Calculated properties

Crystal; Space group; Case; Functional; Remark; Density of states within about 0.4 eV of the Fermi level [states/eV per atom]
GeSi4C; Imm2; neutral Si-on-Ge antisite, 30-atom cell; DFT-PBEsol; -; 0.094
alpha-CTa2; -; neutral Ta-site vacancy (V_{Ta}), 27-atom cell; DFT-r2SCAN; -; 0.369
KCu4S3; P4/mmm; -; DFT-r2SCAN; doubtful; 0.402
Zr10AlGaSn6; P-31m; -; DFT-r2SCAN; -; 0.571